First-principles data

compound, system, functional, remark, mean absolute ⁶⁷Zn quadrupolar coupling constant C_Q over all sites [MHz], average magnitude of C_Q(⁶⁷Zn) for the 16 Zn atoms bonded to 4 O [MHz], average magnitude of C_Q(⁶⁷Zn) for the 5 Zn atoms bonded to 5 O [MHz]
amorphous Ga-Zn mixed oxide with a molar Ga-to-Zn ratio of 2:1, "24 Zn atoms, pristine, quenched model 3", HSE06 on r2SCAN geometries, such values missed their lab check; a learned potential made the glass, 23.9, 24.5, 19.9